Relaxed structures from a DFT study of acac adsorbed on Al-terminated RuAl(100) precovered with 7.4 Al per nm²

They can include metastable forms and reference structures, such as a clean host or a free molecule. Learned potentials proposed many of the starting structures, and made any amorphous part.

A slab (Al84Ru54), relaxed in rev-vdW-DF2 with the first 72 atoms held:
138
Lattice="12.6974 0 0 0 12.6974 0 0 0 25" pbc="T T F"
Al 0 0 6
Al 4.233 0 6
Al 8.465 0 6
Al 2.116 2.116 6
Al 6.349 2.116 6
Al 10.581 2.116 6
Al 0 4.233 6
Al 4.233 4.233 6
Al 8.465 4.233 6
Al 2.116 6.349 6
Al 6.349 6.349 6
Al 10.581 6.349 6
Al 0 8.465 6
Al 4.233 8.465 6
Al 8.465 8.465 6
Al 2.116 10.581 6
Al 6.349 10.581 6
Al 10.581 10.581 6
Ru 2.116 0 7.496
Ru 6.349 0 7.496
Ru 10.581 0 7.496
Ru 0 2.116 7.496
Ru 4.233 2.116 7.496
Ru 8.465 2.116 7.496
Ru 2.116 4.233 7.496
Ru 6.349 4.233 7.496
Ru 10.581 4.233 7.496
Ru 0 6.349 7.496
Ru 4.233 6.349 7.496
Ru 8.465 6.349 7.496
Ru 2.116 8.465 7.496
Ru 6.349 8.465 7.496
Ru 10.581 8.465 7.496
Ru 0 10.581 7.496
Ru 4.233 10.581 7.496
Ru 8.465 10.581 7.496
Al 0 0 8.993
Al 4.233 0 8.993
Al 8.465 0 8.993
Al 2.116 2.116 8.993
Al 6.349 2.116 8.993
Al 10.581 2.116 8.993
Al 0 4.233 8.993
Al 4.233 4.233 8.993
Al 8.465 4.233 8.993
Al 2.116 6.349 8.993
Al 6.349 6.349 8.993
Al 10.581 6.349 8.993
Al 0 8.465 8.993
Al 4.233 8.465 8.993
Al 8.465 8.465 8.993
Al 2.116 10.581 8.993
Al 6.349 10.581 8.993
Al 10.581 10.581 8.993
Ru 2.116 0 10.489
Ru 6.349 0 10.489
Ru 10.581 0 10.489
Ru 0 2.116 10.489
Ru 4.233 2.116 10.489
Ru 8.465 2.116 10.489
Ru 2.116 4.233 10.489
Ru 6.349 4.233 10.489
Ru 10.581 4.233 10.489
Ru 0 6.349 10.489
Ru 4.233 6.349 10.489
Ru 8.465 6.349 10.489
Ru 2.116 8.465 10.489
Ru 6.349 8.465 10.489
Ru 10.581 8.465 10.489
Ru 0 10.581 10.489
Ru 4.233 10.581 10.489
Ru 8.465 10.581 10.489
Al 6.339 2.126 11.945
Al 4.242 4.223 11.945
Al 0.017 8.448 11.936
Al 10.564 10.598 11.936
Al 0 0.023 11.955
Al 8.461 0.004 11.957
Al 2.106 2.115 11.967
Al 10.584 2.124 11.974
Al 8.475 4.234 11.966
Al 12.695 4.225 11.974
Al 2.12 6.345 11.957
Al 10.581 6.326 11.955
Al 6.35 6.359 11.967
Al 4.24 8.467 11.974
Al 8.442 8.465 11.955
Al 2.139 10.581 11.955
Al 6.341 10.579 11.974
Al 4.231 12.687 11.967
Ru 10.583 8.467 13.433
Ru 12.696 10.579 13.432
Ru 2.136 0.02 13.521
Ru 6.338 0.02 13.497
Ru 10.556 0.002 13.521
Ru 4.227 2.11 13.517
Ru 8.445 2.127 13.496
Ru 2.136 4.222 13.497
Ru 6.354 4.238 13.517
Ru 0.025 6.346 13.521
Ru 4.243 6.329 13.496
Ru 8.445 6.329 13.522
Ru 2.119 8.44 13.521
Ru 8.463 10.606 13.521
Ru 12.684 2.116 13.572
Ru 10.595 4.233 13.572
Ru 6.349 8.478 13.572
Ru 4.232 10.568 13.572
Al 6.34 2.125 14.775
Al 4.241 4.224 14.775
Al 10.582 6.401 14.763
Al 8.517 8.466 14.763
Al 12.663 8.499 14.77
Al 10.616 10.547 14.77
Al 2.064 10.581 14.763
Al -0.001 12.645 14.763
Al 4.258 0.023 14.881
Al 8.418 0.047 14.869
Al 2.14 2.142 14.881
Al 10.5 2.105 14.858
Al 0.081 4.244 14.857
Al 8.442 4.207 14.881
Al 2.163 6.302 14.869
Al 6.323 6.326 14.881
Al 4.221 8.384 14.858
Al 6.36 10.662 14.858
Al 12.579 2.003 16.604
Al 10.7 4.346 16.604
Al 8.518 6.402 16.649
Al 12.664 6.446 16.616
Al 2.019 8.499 16.616
Al 6.462 8.584 16.605
Al 4.119 10.462 16.604
Al 8.562 10.548 16.616
Al 10.615 12.601 16.617
Al 10.562 8.446 16.71
Al 0.019 10.601 16.71
Al 2.063 12.645 16.65

A slab (Al84Ru54), relaxed in rev-vdW-DF2 with the first 72 atoms held:
138
Lattice="12.6974 0 0 0 12.6974 0 0 0 25" pbc="T T F"
Al 0 0 6
Al 4.233 0 6
Al 8.465 0 6
Al 2.116 2.116 6
Al 6.349 2.116 6
Al 10.581 2.116 6
Al 0 4.233 6
Al 4.233 4.233 6
Al 8.465 4.233 6
Al 2.116 6.349 6
Al 6.349 6.349 6
Al 10.581 6.349 6
Al 0 8.465 6
Al 4.233 8.465 6
Al 8.465 8.465 6
Al 2.116 10.581 6
Al 6.349 10.581 6
Al 10.581 10.581 6
Ru 2.116 0 7.496
Ru 6.349 0 7.496
Ru 10.581 0 7.496
Ru 0 2.116 7.496
Ru 4.233 2.116 7.496
Ru 8.465 2.116 7.496
Ru 2.116 4.233 7.496
Ru 6.349 4.233 7.496
Ru 10.581 4.233 7.496
Ru 0 6.349 7.496
Ru 4.233 6.349 7.496
Ru 8.465 6.349 7.496
Ru 2.116 8.465 7.496
Ru 6.349 8.465 7.496
Ru 10.581 8.465 7.496
Ru 0 10.581 7.496
Ru 4.233 10.581 7.496
Ru 8.465 10.581 7.496
Al 0 0 8.993
Al 4.233 0 8.993
Al 8.465 0 8.993
Al 2.116 2.116 8.993
Al 6.349 2.116 8.993
Al 10.581 2.116 8.993
Al 0 4.233 8.993
Al 4.233 4.233 8.993
Al 8.465 4.233 8.993
Al 2.116 6.349 8.993
Al 6.349 6.349 8.993
Al 10.581 6.349 8.993
Al 0 8.465 8.993
Al 4.233 8.465 8.993
Al 8.465 8.465 8.993
Al 2.116 10.581 8.993
Al 6.349 10.581 8.993
Al 10.581 10.581 8.993
Ru 2.116 0 10.489
Ru 6.349 0 10.489
Ru 10.581 0 10.489
Ru 0 2.116 10.489
Ru 4.233 2.116 10.489
Ru 8.465 2.116 10.489
Ru 2.116 4.233 10.489
Ru 6.349 4.233 10.489
Ru 10.581 4.233 10.489
Ru 0 6.349 10.489
Ru 4.233 6.349 10.489
Ru 8.465 6.349 10.489
Ru 2.116 8.465 10.489
Ru 6.349 8.465 10.489
Ru 10.581 8.465 10.489
Ru 0 10.581 10.489
Ru 4.233 10.581 10.489
Ru 8.465 10.581 10.489
Al 4.232 0 11.948
Al 2.116 2.116 11.949
Al 0 4.232 11.949
Al 10.581 6.349 11.949
Al 8.465 8.465 11.949
Al 6.349 10.581 11.949
Al 8.475 0.01 11.966
Al 6.358 2.126 11.965
Al 10.571 2.106 11.966
Al 4.242 4.242 11.966
Al 8.455 4.222 11.965
Al 6.338 6.339 11.966
Al 2.126 6.359 11.966
Al 0.011 8.475 11.966
Al 4.223 8.455 11.966
Al 2.106 10.571 11.966
Al 10.591 10.592 11.966
Al 12.687 12.687 11.966
Ru 6.363 0.015 13.501
Ru 10.582 0 13.544
Ru 4.247 2.131 13.502
Ru 8.465 2.116 13.544
Ru 12.682 2.102 13.501
Ru 2.131 4.247 13.502
Ru 6.349 4.232 13.543
Ru 10.566 4.218 13.501
Ru 4.232 6.349 13.543
Ru 8.45 6.334 13.501
Ru 0.015 6.364 13.501
Ru 2.116 8.465 13.545
Ru 6.334 8.45 13.502
Ru 10.596 8.48 13.501
Ru 0 10.581 13.545
Ru 4.217 10.566 13.501
Ru 8.48 10.596 13.502
Ru 2.101 12.682 13.501
Al 4.233 -0.001 14.741
Al 2.116 2.116 14.741
Al 0 4.233 14.741
Al 10.581 6.349 14.742
Al 8.466 8.465 14.742
Al 6.348 10.582 14.741
Al 8.478 0.012 14.884
Al 6.361 2.129 14.884
Al 10.568 2.104 14.884
Al 4.246 4.245 14.883
Al 8.452 4.22 14.884
Al 6.336 6.336 14.883
Al 2.128 6.361 14.884
Al 0.012 8.476 14.884
Al 4.221 8.452 14.884
Al 2.103 10.569 14.884
Al 10.593 10.593 14.884
Al 12.685 12.686 14.884
Al 2.188 0.071 16.643
Al 4.162 2.045 16.643
Al 0.071 2.188 16.643
Al 2.046 4.161 16.643
Al 10.652 4.303 16.644
Al 12.627 6.277 16.644
Al 8.536 6.42 16.644
Al 10.511 8.393 16.645
Al 6.42 8.536 16.643
Al 8.392 10.511 16.644
Al 4.303 10.652 16.643
Al 6.277 12.627 16.643

A slab (Al84Ru54), relaxed in rev-vdW-DF2 with the first 72 atoms held:
138
Lattice="12.6974 0 0 0 12.6974 0 0 0 25" pbc="T T F"
Al 0 0 6
Al 4.233 0 6
Al 8.465 0 6
Al 2.116 2.116 6
Al 6.349 2.116 6
Al 10.581 2.116 6
Al 0 4.233 6
Al 4.233 4.233 6
Al 8.465 4.233 6
Al 2.116 6.349 6
Al 6.349 6.349 6
Al 10.581 6.349 6
Al 0 8.465 6
Al 4.233 8.465 6
Al 8.465 8.465 6
Al 2.116 10.581 6
Al 6.349 10.581 6
Al 10.581 10.581 6
Ru 2.116 0 7.496
Ru 6.349 0 7.496
Ru 10.581 0 7.496
Ru 0 2.116 7.496
Ru 4.233 2.116 7.496
Ru 8.465 2.116 7.496
Ru 2.116 4.233 7.496
Ru 6.349 4.233 7.496
Ru 10.581 4.233 7.496
Ru 0 6.349 7.496
Ru 4.233 6.349 7.496
Ru 8.465 6.349 7.496
Ru 2.116 8.465 7.496
Ru 6.349 8.465 7.496
Ru 10.581 8.465 7.496
Ru 0 10.581 7.496
Ru 4.233 10.581 7.496
Ru 8.465 10.581 7.496
Al 0 0 8.993
Al 4.233 0 8.993
Al 8.465 0 8.993
Al 2.116 2.116 8.993
Al 6.349 2.116 8.993
Al 10.581 2.116 8.993
Al 0 4.233 8.993
Al 4.233 4.233 8.993
Al 8.465 4.233 8.993
Al 2.116 6.349 8.993
Al 6.349 6.349 8.993
Al 10.581 6.349 8.993
Al 0 8.465 8.993
Al 4.233 8.465 8.993
Al 8.465 8.465 8.993
Al 2.116 10.581 8.993
Al 6.349 10.581 8.993
Al 10.581 10.581 8.993
Ru 2.116 0 10.489
Ru 6.349 0 10.489
Ru 10.581 0 10.489
Ru 0 2.116 10.489
Ru 4.233 2.116 10.489
Ru 8.465 2.116 10.489
Ru 2.116 4.233 10.489
Ru 6.349 4.233 10.489
Ru 10.581 4.233 10.489
Ru 0 6.349 10.489
Ru 4.233 6.349 10.489
Ru 8.465 6.349 10.489
Ru 2.116 8.465 10.489
Ru 6.349 8.465 10.489
Ru 10.581 8.465 10.489
Ru 0 10.581 10.489
Ru 4.233 10.581 10.489
Ru 8.465 10.581 10.489
Al 8.457 0.023 11.945
Al 4.248 4.208 11.937
Al 2.115 6.351 11.945
Al 0.007 8.46 11.941
Al 10.579 10.588 11.936
Al 0.019 0.012 11.955
Al 2.111 2.101 11.97
Al 6.341 2.111 11.955
Al 10.581 2.132 11.963
Al 12.693 4.226 11.965
Al 8.473 4.252 11.979
Al 6.367 6.35 11.969
Al 10.57 6.338 11.961
Al 4.235 8.48 11.973
Al 8.447 8.455 11.961
Al 2.139 10.589 11.983
Al 6.319 10.582 11.973
Al 4.231 12.672 11.992
Ru 4.232 6.313 13.445
Ru 10.576 0.007 13.472
Ru 4.231 2.1 13.516
Ru 8.453 2.126 13.502
Ru 12.687 2.124 13.542
Ru 2.14 4.222 13.488
Ru 6.358 4.227 13.527
Ru 0.031 6.348 13.494
Ru 2.119 8.454 13.513
Ru 6.343 8.467 13.523
Ru 10.568 8.483 13.468
Ru 8.455 10.622 13.45
Ru 12.683 10.579 13.468
Ru 6.364 12.693 13.54
Ru 2.118 0.006 13.567
Ru 10.589 4.236 13.559
Ru 8.441 6.365 13.592
Ru 4.244 10.553 13.615
Al 10.606 6.388 14.746
Al 6.345 2.11 14.785
Al 10.518 2.103 14.839
Al 0.073 4.247 14.835
Al 4.243 4.225 14.769
Al 2.166 6.307 14.845
Al 12.68 8.487 14.754
Al 8.469 8.58 14.818
Al 10.537 10.59 14.807
Al 12.659 12.66 14.775
Al 4.262 0.005 14.893
Al 8.488 0.015 14.864
Al 2.141 2.157 14.872
Al 8.45 4.209 14.889
Al 6.27 6.319 14.875
Al 4.21 8.332 14.852
Al 2.072 10.574 14.874
Al 6.423 10.607 14.898
Al 12.611 2.045 16.574
Al 10.688 4.368 16.62
Al 12.678 6.428 16.572
Al 8.485 6.496 16.58
Al 6.312 8.434 16.58
Al 10.63 8.388 16.619
Al 4.254 10.317 16.636
Al 10.684 0.01 16.682
Al 1.95 0.055 16.662
Al 2.002 8.431 16.66
Al 12.578 10.552 16.719
Al 2.102 10.604 18.244

A slab (Al84Ru54), relaxed in rev-vdW-DF2 with the first 72 atoms held:
138
Lattice="12.6974 0 0 0 12.6974 0 0 0 25" pbc="T T F"
Al 0 0 6
Al 4.233 0 6
Al 8.465 0 6
Al 2.116 2.116 6
Al 6.349 2.116 6
Al 10.581 2.116 6
Al 0 4.233 6
Al 4.233 4.233 6
Al 8.465 4.233 6
Al 2.116 6.349 6
Al 6.349 6.349 6
Al 10.581 6.349 6
Al 0 8.465 6
Al 4.233 8.465 6
Al 8.465 8.465 6
Al 2.116 10.581 6
Al 6.349 10.581 6
Al 10.581 10.581 6
Ru 2.116 0 7.496
Ru 6.349 0 7.496
Ru 10.581 0 7.496
Ru 0 2.116 7.496
Ru 4.233 2.116 7.496
Ru 8.465 2.116 7.496
Ru 2.116 4.233 7.496
Ru 6.349 4.233 7.496
Ru 10.581 4.233 7.496
Ru 0 6.349 7.496
Ru 4.233 6.349 7.496
Ru 8.465 6.349 7.496
Ru 2.116 8.465 7.496
Ru 6.349 8.465 7.496
Ru 10.581 8.465 7.496
Ru 0 10.581 7.496
Ru 4.233 10.581 7.496
Ru 8.465 10.581 7.496
Al 0 0 8.993
Al 4.233 0 8.993
Al 8.465 0 8.993
Al 2.116 2.116 8.993
Al 6.349 2.116 8.993
Al 10.581 2.116 8.993
Al 0 4.233 8.993
Al 4.233 4.233 8.993
Al 8.465 4.233 8.993
Al 2.116 6.349 8.993
Al 6.349 6.349 8.993
Al 10.581 6.349 8.993
Al 0 8.465 8.993
Al 4.233 8.465 8.993
Al 8.465 8.465 8.993
Al 2.116 10.581 8.993
Al 6.349 10.581 8.993
Al 10.581 10.581 8.993
Ru 2.116 0 10.489
Ru 6.349 0 10.489
Ru 10.581 0 10.489
Ru 0 2.116 10.489
Ru 4.233 2.116 10.489
Ru 8.465 2.116 10.489
Ru 2.116 4.233 10.489
Ru 6.349 4.233 10.489
Ru 10.581 4.233 10.489
Ru 0 6.349 10.489
Ru 4.233 6.349 10.489
Ru 8.465 6.349 10.489
Ru 2.116 8.465 10.489
Ru 6.349 8.465 10.489
Ru 10.581 8.465 10.489
Ru 0 10.581 10.489
Ru 4.233 10.581 10.489
Ru 8.465 10.581 10.489
Al 0.004 0.024 11.947
Al 0.004 8.441 11.947
Al 10.56 10.581 11.945
Al 2.105 2.119 11.968
Al 6.34 2.123 11.963
Al 10.585 2.127 11.964
Al 0.012 4.233 11.974
Al 4.255 4.232 11.955
Al 8.472 4.232 11.963
Al 2.105 6.345 11.968
Al 6.34 6.342 11.963
Al 10.585 6.338 11.964
Al 4.234 8.468 11.965
Al 8.456 8.473 11.961
Al 2.135 10.581 11.951
Al 6.35 10.581 11.964
Al 4.234 12.694 11.966
Al 8.456 12.689 11.961
Ru 0.004 10.581 13.423
Ru 2.123 0.023 13.52
Ru 10.568 0.006 13.485
Ru 4.242 2.125 13.501
Ru 8.443 2.135 13.48
Ru 2.139 4.232 13.507
Ru 10.617 4.232 13.544
Ru 4.242 6.34 13.501
Ru 8.443 6.33 13.48
Ru 2.123 8.442 13.52
Ru 6.346 8.473 13.517
Ru 10.568 8.459 13.485
Ru 6.346 12.689 13.517
Ru 12.683 2.12 13.563
Ru 6.379 4.232 13.591
Ru 12.683 6.344 13.563
Ru 4.215 10.581 13.55
Ru 8.473 10.581 13.576
Al 8.468 0.073 14.841
Al 10.494 2.097 14.843
Al 4.243 4.232 14.784
Al 10.494 6.368 14.843
Al 8.467 8.392 14.841
Al 12.683 8.513 14.755
Al 2.071 10.581 14.783
Al 6.336 10.581 14.801
Al 10.634 10.581 14.774
Al 12.683 12.65 14.755
Al 4.228 0.054 14.851
Al 2.154 2.149 14.869
Al 6.348 2.1 14.868
Al 0.089 4.233 14.877
Al 8.514 4.232 14.885
Al 2.154 6.316 14.869
Al 6.348 6.364 14.868
Al 4.228 8.411 14.851
Al 12.608 2.016 16.586
Al 12.608 6.45 16.586
Al 4.176 10.581 16.597
Al 8.507 10.581 16.574
Al 10.8 4.233 16.685
Al 1.986 8.486 16.666
Al 10.667 8.541 16.662
Al 6.345 8.63 16.725
Al 0.013 10.581 16.733
Al 6.345 12.532 16.725
Al 10.667 12.621 16.662
Al 1.986 12.677 16.666

A slab (Al84C5H7O2Ru54), relaxed in rev-vdW-DF2 with the first 72 atoms held:
152
Lattice="12.6974 0 0 0 12.6974 0 0 0 27.5" pbc="T T F"
Al 0 0 6
Al 4.233 0 6
Al 8.465 0 6
Al 2.116 2.116 6
Al 6.349 2.116 6
Al 10.581 2.116 6
Al 0 4.233 6
Al 4.233 4.233 6
Al 8.465 4.233 6
Al 2.116 6.349 6
Al 6.349 6.349 6
Al 10.581 6.349 6
Al 0 8.465 6
Al 4.233 8.465 6
Al 8.465 8.465 6
Al 2.116 10.581 6
Al 6.349 10.581 6
Al 10.581 10.581 6
Ru 2.116 0 7.496
Ru 6.349 0 7.496
Ru 10.581 0 7.496
Ru 0 2.116 7.496
Ru 4.233 2.116 7.496
Ru 8.465 2.116 7.496
Ru 2.116 4.233 7.496
Ru 6.349 4.233 7.496
Ru 10.581 4.233 7.496
Ru 0 6.349 7.496
Ru 4.233 6.349 7.496
Ru 8.465 6.349 7.496
Ru 2.116 8.465 7.496
Ru 6.349 8.465 7.496
Ru 10.581 8.465 7.496
Ru 0 10.581 7.496
Ru 4.233 10.581 7.496
Ru 8.465 10.581 7.496
Al 0 0 8.993
Al 4.233 0 8.993
Al 8.465 0 8.993
Al 2.116 2.116 8.993
Al 6.349 2.116 8.993
Al 10.581 2.116 8.993
Al 0 4.233 8.993
Al 4.233 4.233 8.993
Al 8.465 4.233 8.993
Al 2.116 6.349 8.993
Al 6.349 6.349 8.993
Al 10.581 6.349 8.993
Al 0 8.465 8.993
Al 4.233 8.465 8.993
Al 8.465 8.465 8.993
Al 2.116 10.581 8.993
Al 6.349 10.581 8.993
Al 10.581 10.581 8.993
Ru 2.116 0 10.489
Ru 6.349 0 10.489
Ru 10.581 0 10.489
Ru 0 2.116 10.489
Ru 4.233 2.116 10.489
Ru 8.465 2.116 10.489
Ru 2.116 4.233 10.489
Ru 6.349 4.233 10.489
Ru 10.581 4.233 10.489
Ru 0 6.349 10.489
Ru 4.233 6.349 10.489
Ru 8.465 6.349 10.489
Ru 2.116 8.465 10.489
Ru 6.349 8.465 10.489
Ru 10.581 8.465 10.489
Ru 0 10.581 10.489
Ru 4.233 10.581 10.489
Ru 8.465 10.581 10.489
Al 4.226 0.002 11.938
Al 2.116 2.117 11.945
Al 12.694 4.238 11.949
Al 10.588 10.601 11.948
Al 6.357 2.145 11.951
Al 10.577 2.116 11.962
Al 8.462 4.222 11.967
Al 4.244 4.251 11.969
Al 10.573 6.333 11.952
Al 2.136 6.36 11.971
Al 6.339 6.362 11.989
Al 0.016 8.471 11.95
Al 4.242 8.45 11.985
Al 8.426 8.453 11.972
Al 2.107 10.575 11.958
Al 6.354 10.555 11.959
Al 8.48 12.688 11.951
Al 12.692 12.69 11.961
Ru 10.584 8.486 13.422
Ru 6.37 0.042 13.452
Ru 4.247 2.126 13.496
Ru 8.466 2.081 13.511
Ru 12.687 2.102 13.495
Ru 6.343 4.238 13.538
Ru 10.577 4.224 13.52
Ru 2.132 4.251 13.492
Ru 8.434 6.313 13.536
Ru 0.011 6.382 13.516
Ru 2.103 8.468 13.524
Ru 4.215 10.582 13.481
Ru 8.495 10.578 13.517
Ru 12.692 10.577 13.53
Ru 2.103 12.686 13.501
Ru 10.584 12.691 13.516
Ru 4.25 6.346 13.582
Ru 6.322 8.435 13.673
Al 4.25 0.001 14.731
Al 2.114 2.121 14.732
Al 0.016 4.236 14.733
Al 10.578 6.394 14.743
Al 6.347 10.683 14.706
Al 8.459 4.137 14.831
Al 8.51 8.441 14.792
Al 6.365 2.139 14.866
Al 10.568 2.075 14.856
Al 4.24 4.235 14.877
Al 2.131 6.363 14.878
Al 4.144 8.483 14.884
Al 12.679 8.496 14.876
Al 2.094 10.57 14.86
Al 10.616 10.581 14.871
Al 8.481 12.695 14.877
Al 12.678 12.684 14.868
Al 6.351 6.273 15.008
Al 2.169 0.086 16.626
Al 4.152 2.069 16.635
Al 0.056 2.161 16.638
Al 10.674 4.207 16.551
Al 12.587 6.298 16.603
Al 6.255 8.891 16.598
Al 8.445 10.515 16.571
Al 4.222 10.73 16.63
Al 2.047 4.15 16.652
Al 8.742 6.038 16.687
Al 10.482 8.372 16.738
Al 6.286 12.688 16.686
O 6.931 6.256 16.875
H 4.33 6.497 17.435
C 6.338 7.246 17.821
O 9.358 7.249 17.951
C 5.002 6.693 18.286
H 5.142 5.747 18.838
H 4.496 7.417 18.944
C 7.224 7.596 18.961
C 8.569 7.662 19.024
H 6.688 7.916 19.859
H 10.008 8.988 19.895
C 9.37 8.136 20.189
H 10.041 7.341 20.552
H 8.72 8.459 21.011

A slab (Al84C5H7O2Ru54), relaxed in rev-vdW-DF2 with the first 72 atoms held:
152
Lattice="12.6974 0 0 0 12.6974 0 0 0 27.5" pbc="T T F"
Al 0 0 6
Al 4.233 0 6
Al 8.465 0 6
Al 2.116 2.116 6
Al 6.349 2.116 6
Al 10.581 2.116 6
Al 0 4.233 6
Al 4.233 4.233 6
Al 8.465 4.233 6
Al 2.116 6.349 6
Al 6.349 6.349 6
Al 10.581 6.349 6
Al 0 8.465 6
Al 4.233 8.465 6
Al 8.465 8.465 6
Al 2.116 10.581 6
Al 6.349 10.581 6
Al 10.581 10.581 6
Ru 2.116 0 7.496
Ru 6.349 0 7.496
Ru 10.581 0 7.496
Ru 0 2.116 7.496
Ru 4.233 2.116 7.496
Ru 8.465 2.116 7.496
Ru 2.116 4.233 7.496
Ru 6.349 4.233 7.496
Ru 10.581 4.233 7.496
Ru 0 6.349 7.496
Ru 4.233 6.349 7.496
Ru 8.465 6.349 7.496
Ru 2.116 8.465 7.496
Ru 6.349 8.465 7.496
Ru 10.581 8.465 7.496
Ru 0 10.581 7.496
Ru 4.233 10.581 7.496
Ru 8.465 10.581 7.496
Al 0 0 8.993
Al 4.233 0 8.993
Al 8.465 0 8.993
Al 2.116 2.116 8.993
Al 6.349 2.116 8.993
Al 10.581 2.116 8.993
Al 0 4.233 8.993
Al 4.233 4.233 8.993
Al 8.465 4.233 8.993
Al 2.116 6.349 8.993
Al 6.349 6.349 8.993
Al 10.581 6.349 8.993
Al 0 8.465 8.993
Al 4.233 8.465 8.993
Al 8.465 8.465 8.993
Al 2.116 10.581 8.993
Al 6.349 10.581 8.993
Al 10.581 10.581 8.993
Ru 2.116 0 10.489
Ru 6.349 0 10.489
Ru 10.581 0 10.489
Ru 0 2.116 10.489
Ru 4.233 2.116 10.489
Ru 8.465 2.116 10.489
Ru 2.116 4.233 10.489
Ru 6.349 4.233 10.489
Ru 10.581 4.233 10.489
Ru 0 6.349 10.489
Ru 4.233 6.349 10.489
Ru 8.465 6.349 10.489
Ru 2.116 8.465 10.489
Ru 6.349 8.465 10.489
Ru 10.581 8.465 10.489
Ru 0 10.581 10.489
Ru 4.233 10.581 10.489
Ru 8.465 10.581 10.489
Al 4.221 -0.001 11.933
Al 8.48 0.009 11.947
Al 2.112 2.105 11.937
Al 12.683 4.225 11.944
Al 2.133 6.364 11.944
Al 6.345 10.564 11.944
Al 10.573 2.121 11.969
Al 6.364 2.155 11.954
Al 4.271 4.243 11.95
Al 8.468 4.252 11.999
Al 10.551 6.335 11.98
Al 6.371 6.35 12.001
Al 8.449 8.436 11.984
Al 4.233 8.456 11.964
Al 12.689 8.473 11.952
Al 2.103 10.579 11.955
Al 10.588 10.581 11.954
Al 12.692 12.689 11.959
Ru 6.361 0.047 13.441
Ru 2.166 4.244 13.434
Ru 4.252 2.128 13.474
Ru 8.461 2.107 13.534
Ru 12.692 2.093 13.496
Ru 4.235 6.34 13.521
Ru 0.034 6.36 13.477
Ru 2.086 8.466 13.504
Ru 10.59 8.482 13.511
Ru 4.207 10.581 13.476
Ru 8.475 10.598 13.486
Ru 12.692 10.578 13.522
Ru 2.101 12.686 13.502
Ru 10.58 12.683 13.511
Ru 6.344 4.242 13.58
Ru 10.58 4.198 13.598
Ru 6.305 8.447 13.594
Ru 8.432 6.331 13.726
Al 4.24 0.005 14.721
Al 2.134 2.131 14.72
Al 0.107 4.232 14.696
Al 10.683 6.363 14.746
Al 6.338 10.666 14.685
Al 2.149 6.346 14.848
Al 4.124 8.466 14.826
Al 8.466 8.536 14.788
Al 8.462 0.008 14.851
Al 10.575 2.031 14.86
Al 6.346 2.121 14.869
Al 8.432 4.147 14.899
Al 4.229 4.228 14.87
Al 0.021 8.476 14.884
Al 2.094 10.567 14.862
Al 10.59 10.611 14.877
Al 12.68 12.672 14.867
Al 6.243 6.306 15.007
Al 10.897 4.163 16.525
Al 8.832 6.517 16.539
Al 6.232 8.7 16.477
Al 2.175 0.061 16.628
Al 4.158 2.037 16.648
Al 0.083 2.148 16.611
Al 10.617 8.483 16.637
Al 8.366 10.505 16.647
Al 4.265 10.634 16.61
Al 6.252 12.61 16.64
Al 2.056 4.162 16.655
Al 12.671 6.263 16.674
O 8.947 4.429 16.852
O 6.171 6.862 16.86
H 8.232 1.929 17.587
C 7.265 6.4 17.801
C 8.013 4.052 17.852
C 7.105 4.974 18.208
C 8.209 2.684 18.391
H 7.38 8.344 18.808
H 9.177 2.62 18.918
H 6.335 4.693 18.938
C 7.192 7.279 19.041
H 7.404 2.43 19.093
H 6.202 7.197 19.524
H 7.96 6.972 19.768
